DFT results

When CrTlF6 [R-3] ((0001) biaxial strain, ε = +0.75%) is calculated with SOGGA11-X, the computed VBM–CBM gap is 6.14 eV.

We ran LDA+U on InNaCs2F6 [Fm-3m] and found that its bulk elastic modulus is 53 GPa.

When Ti2Cu2GeSiSb2 [P-4m2] is calculated with r²SCAN, the average volume per atom is 16.9 Å^3/atom.

When CoPt3Ni12 [P4/mmm] is calculated with PET-OMat-S (machine-learned potential), the Voigt–Reuss–Hill shear modulus is 89.59 GPa, the isotropic Young's modulus in the Voigt–Reuss–Hill (VRH) scheme is 234.4 GPa, the c11 is 280.2 GPa, the c12 is 164.4 GPa, the c13 is 166.1 GPa and the c33 is 280.9 GPa.

When TaSbRh6 [P4/mmm] (-2.4% [110] uniaxial strain) is calculated with HSE06, the average volume per atom is 14.4 Å^3/atom.

We ran HSE06 on BTe [Fmm2] ([010]–[100] shear strain: +1.12%) and found that its computed minimum direct band gap is 3.173 eV.

When Na2InAlTe4 [I-4] is calculated with vdW-DF3-opt2, the m_e* is 0.21 m0.

When SnZr2S6 [P-3m1] is calculated with r²SCAN, the computed VBM–CBM gap is 1.37 eV.

We ran r²SCAN on Pt6PdNiGe4 [Pm] and found that its electronic density of states near the Fermi level (within about 0.4 eV) is 0.282 states/eV per atom.

When CoCN2 [P63/mmc] is calculated with GGA-PBEsol, the electronic density of states near the Fermi level (within about 0.2 eV) is 0.359 states/eV per atom, the Voigt–Reuss–Hill shear modulus is 72.15 GPa, the isotropic Young's modulus in the Voigt–Reuss–Hill (VRH) scheme is 192.2 GPa, the c11 is 230.4 GPa, the c12 is 99.64 GPa and the c13 is 172.4 GPa.

When Cr10W [C2/m] ((010) biaxial strain, ε = +1%) is calculated with r²SCAN, the electronic density of states near the Fermi level (within about 0.4 eV) is 0.672 states/eV per atom, the strain energy is 4.456 meV atom⁻¹ and the average of the two in-plane principal stresses (tension taken as positive) is 5.837 GPa.

When V2CaO4 [Pnma] is calculated with MS-PBEl, the net spin moment is 0.57 μB per atom.

We ran r²SCAN on Cu2PtAg [P2/c] ((001) biaxial strain, ε = +2%) and found that its average volume per atom is 14.5 Å^3/atom.

We ran r²SCAN on Cu3Co2 [R-3m] and found that its electronic density of states near the Fermi level (within about 0.2 eV) is 0.468 states/eV per atom, its spin polarisation near the Fermi level is -40.76 % and its highest spin magnetic moment among all atomic sites is 1.886 μ_B.

We ran GGA-PBEsol on Tl3AgNa2S6 [C2/m] (under biaxial strain of +2.25% in the (001) plane, other dimensions fixed) and found that its strain energy is 7.720 meV atom⁻¹ and its average of the two in-plane principal stresses (tension taken as positive) is 2.448 GPa.

When ordered Ca2IrCoAl0.5Ga0.5 [C2] is calculated with HSE06, the electronic density of states near the Fermi level (within about 0.2 eV) is 0.336 states/eV per atom, the spin polarisation near the Fermi level is 13.57 % and the highest spin magnetic moment among all atomic sites is 1.867 μ_B.